## triclinic CuAgCdGeSTe3 (P1, #1)
SCAN results
remark: doubtful: it includes the strain energy of another functional's geometry
mixing energy relative to Cu2CdGeSTe3 and Ag2CdGeSTe3 in the Cm structure: -1.117 meV per atom